r²SCAN+rVV10 predicts that the reaction O-[C3H9Si]* + Mo(NtBu)2(NMe2)2 → O-Mo(NtBu)2(NMe2)* + [C3H9Si]NMe2 (Mo(NtBu)2(NMe2)2 = bis(tert-butylimido)bis(dimethylamido)molybdenum) at a full inhibitor layer of (dimethylamino)trimethylsilane (bound by SiMe3(NMe2) + H* → SiC3H9* + C2H7N; 2.8 per nm²), less one molecule per cell, on amorphous SiO2 with 4.1 OH per nm² (1.45 nm² cell) (remark: not checked against measurements; an unconfirmed saddle; one patch of a glass that a learned potential made; the slab has a lower form) has a transition-state energy relative to the separated reactants of 1.33 eV and an energy barrier with respect to the adsorbed state of 2.07 eV.
r²SCAN+rVV10 gives the reaction Mo(CO)6 → Mo(CO)5* + CO at a full inhibitor layer of trichloro(propyl)silane (bound by Si(nPr)Cl3 + H* → SiC3H7Cl2* + HCl; 2.6 per nm²), less one molecule per cell, on non-crystalline Si₃N₄ with 4.3 surface NH₂ and 4.3 surface NH per square nanometer (1.16 nm² cell) (remark: not checked against measurements; its edge-sharing tetrahedra may be unusually reactive; one patch of a glass that a learned potential made; the slab has a lower form) a transition-state energy relative to the separated reactants of 1.35 eV, an energy barrier with respect to the adsorbed state of 1.87 eV, a transition-state energy difference between the inhibited and uninhibited surfaces (inhibited − uninhibited, each at its best site) of 0.81 eV, an E(adsorbed products) − E(separated reactants) of 0.78 eV and a reaction energy to the fully separated products, referenced to the separated reactants of 0.91 eV.
r²SCAN+rVV10 predicts that the reaction CoCp(CO)2 → C7H4CoO2* + H* (by C-H scission; CoCp(CO)2 = dicarbonyl(cyclopentadienyl)cobalt) at a full inhibitor layer of (dimethylamino)trimethylsilane (bound by SiMe3(NMe2) → SiC5H14N* + ½ H2; 1.9 per nm²) on bare Ru(0001) surface (1.57 nm² cell) (remark: not checked against measurements; the inhibitors move aside, over an unknown barrier; the top may be a constrained point on the way into the layer) has a transition-state energy relative to the separated reactants of 0.32 eV and a transition-state energy difference between the inhibited and uninhibited surfaces (inhibited − uninhibited, each at its best site) of 3.54 eV.